DFT-LDA gives ZrO2 in the tetragonal P42/nmc phase with 6.25% calcium and 12.5% tantalum substitution on the cation sublattice (stress-free, one quasi-random Zr26Ta4Ca2O64 cell) (remark: not checked against measurements) a shortest pseudocubic lattice parameter of 5.033 Å, an intermediate pseudo-cubic cell parameter of 5.043 Å and a longest edge of the pseudocubic cell of 5.103 Å.